{"compound": "ordered Hf₀.₅Zr₀.₅O₂", "space_group": "Pc", "system": "Zn_Hf center, total magnetic moment 1 μB for q = -1 and 0 μB for q = -2", "method": "DFT (r2SCAN)", "remark": "one charge is never the lowest (negative U); such barriers missed their lab check, and real ones can be far lower", "classical electron-capture energy barrier from the crossing of the configuration-coordinate curves, initial charge -1 [eV]": 1.81}
{"compound": "rutile GeO₂", "space_group": "P4₂/mnm", "system": "Au_Ge center, lowest-energy configuration for each charge state", "method": "hybrid DFT (HSE06)", "remark": "the supercell may bias an open shell's anisotropy; not checked against measurements", "change in defect formation energy at -1.5% volumetric strain under hydrostatic deformation, charge state 0 [meV]": 228, "change in defect formation energy at +1.5% volumetric strain under hydrostatic deformation, charge state 0 [meV]": -218, "strain-induced shift in formation energy under -2% in-plane biaxial strain on (001), charge state q = 0 [meV]": 442, "strain-induced shift in formation energy under +2% in-plane biaxial strain on (001), charge state q = 0 [meV]": -361, "ΔE^f (q = 0, σ ∥ [100], ε = -1%) [meV]": 52, "ΔE^f (q = 0, σ ∥ [100], ε = +1%) [meV]": -59}
{"compound": "amorphous In-Ga oxide (In:Ga = 1:1)", "system": "O atom (of those within 4 Å) whose 1s level changes most at an O vacancy (charge 0)", "method": "r2SCAN ΔSCF", "remark": "not checked against measurements; a learned potential made the glass; some sites may ionize in a larger cell; some sites aren't minima in HSE06; some sites include a lasting rearrangement of the glass", "mean O 1s core-level binding-energy shift over 32 sites (relative to the O mean in the defect-free film) [eV]": -0.05, "O 1s binding energy minus its mean over O atoms in the defect-free film, lowest of 32 sites [eV]": -0.88, "O 1s core-level binding energy shift relative to the O average in the defect-free film (maximum over 32 sites) [eV]": 1.20, "1σ of the O 1s CLS (N = 32 sites) [eV]": 0.50, "O 1s XPS binding-energy shift from the element's average in the defect-free film (mean over the 5 sites 3-fold coordinated by Ga) [eV]": 0.86, "chemical shift of the O 1s binding energy with respect to its average in the defect-free film, averaged over the 11 O atoms bound to 2 In and 1 Ga [eV]": -0.30}
{"compound": "the aqueous oxidation of the Ga-As bond of Ga(OH)2(H2O)-AsH2 (a cluster model of GaAs) by H2O2 with H3O⁺", "system": "3 further explicit waters, etchant at 1 mol/L, its parts already together, multistep oxidation", "method": "ωB97M-V/SMD//B3LYP-D4", "remark": "this method missed its lab check; probably too high, as this functional overestimates saddles with a long O-O bond; includes the metal's uptake of water; the metal may hold too few waters", "electronic energy of the second transition state relative to the separated reactants (Ga-O forms, As-O forms, Ga-As breaks, O-O breaks and 2 H transfers) [kJ/mol]": 12.1}
{"compound": "Ga₂O₃ (amorphous)", "system": "Ga atom (bonded to 5 O; 2.40 Å from the defect) at interstitial H (charge -1; as a hydroxyl; nearest metals Ga at 2.4 Å, Ga at 2.6 Å, Ga at 2.8 Å, Ga at 2.8 Å and Ga at 2.9 Å)", "method": "HSE06 on r2SCAN geometries", "remark": "such values missed their lab check; a learned potential made the glass; metals trap two of the electrons", "⁷¹Ga quadrupolar coupling constant C_Q [MHz]": 15.6}
{"compound": "amorphous In-Ga-Zn oxide (In:Ga:Zn = 5:1:6)", "system": "O atom (bonded to 3 In and 1 Zn; 3.67 Å from the defect) at interstitial H (charge -1; as a hydroxyl; nearest metals Zn at 2.6 Å, In at 2.7 Å, Ga at 2.8 Å, Zn at 2.8 Å and In at 2.8 Å)", "method": "LAK on r2SCAN geometries", "remark": "such values missed their lab check; a learned potential made the glass; it may ionize in a larger cell; metals trap two of the electrons, and in HSE06 such forms are almost never as stable as charge +1", "C_Q (e²qQ/h) of ¹⁷O [MHz]": 2.77}
{"compound": "a-In-Ga-O (cation ratio In:Ga = 1:2)", "system": "O atom (bonded to 1 In and 2 Ga; 3.06 Å from the defect) at an O vacancy holding one H (charge +1; as H on metal; the missing O was bonded to 2 In and 1 Ga; nearest metals Ga at 1.9 Å, In at 2.7 Å, Ga at 3.0 Å, Ga at 3.2 Å and In at 3.2 Å)", "method": "HSE06 on r2SCAN geometries", "remark": "such values missed their lab check; a learned potential made the glass", "C_Q (e²qQ/h) of ¹⁷O [MHz]": 4.86}
{"compound": "anatase TiO₂", "space_group": "I4₁/amd", "system": "Al_Ti-N_O complex, charge +4, C1 symmetry, local vibrational mode: the 3rd highest of 4", "method": "DFT (r2SCAN)", "remark": "its lab check passed, but had no case like this; the structure may be metastable in r2SCAN; may lie within the host's longitudinal optical band", "harmonic frequency [cm-1]": 924, "harmonic LVM frequency (defect nitrogen as ¹⁵N instead of ¹⁴N) [cm-1]": 920}